{"compound": "Ni6GaAl5", "space_group": "Cmmm", "method": "DFT (r2SCAN)", "a-axis lattice constant [Å]": 4.059, "unit-cell parameter b [Å]": 12.19, "c [Å]": 5.704}